We ran r2SCAN on Ca4YIr (I4/m) and found that its bulk modulus is 24 GPa. We ran r2SCAN on the (1 0 1) facet of CoMn3N4 (C2/m) and found that its surface energy is 0.93 J/m2. When Li5Ag2CuMg4Ge4Te16 (P1) is calculated with r2SCAN, the volume is 31.3 Å³/atom. When Mg2AsI6F (P-1) is calculated with HSE06, the computed least direct gap is 3.25 eV, the computed band gap with spin-orbit coupling is 3.05 eV, the density is 3.98 g/cm³ and the energy above competing phases is 76 meV/atom. When V2Mo2O11 (R-3m) is calculated with r2SCAN+U, the shear modulus is 32 GPa and the Young's modulus is 80 GPa. We ran r2SCAN on the (2 3 0) facet of wurtzite-derived Zn3WN4 and found that its surface energy is 1.07 J/m2. We ran r2SCAN on In (P63/mmc) and found that its formation energy is 0.00 eV/atom. We ran r2SCAN on HfTa3C4 (Pm-3m) and found that its shear modulus is 229 GPa and its Young's modulus is 553 GPa. We ran PBEsol on Co3GeSi5 (P3m1) and found that its bulk modulus is 185 GPa. We ran r2SCAN on the (01-13) facet of Sr2SF2 (P-3m1) and found that its surface energy is 0.55 J/m2. When Se6S2 (P21/c) is calculated with TASK, the computed excess of the least direct gap over the band gap in TASK is 0.00 eV. When MgMoSeO6 (P21212) is calculated with an optimally tuned hybrid with spin-orbit coupling, the computed band gap is 5.11 eV. When Nb3Mo2TcAl2 (C2) is calculated with r2SCAN, the bulk modulus is 206 GPa. When HfTa7Ge8As7Se (Pm) is calculated with r2SCAN, the volume is 17.2 Å³/atom. When YZnO2F (R3m) is calculated with r2SCAN, the density is 5.18 g/cm³, the energy above competing phases is 152 meV/atom and the cohesive energy is 5.46 eV/atom. We ran r2SCAN+rVV10 on SnMo4Tc2Se8 (P-1) and found that its lowest optical vibration at Γ is -15 cm⁻¹ and its highest vibration at Γ, with the longitudinal shift is 338 cm⁻¹.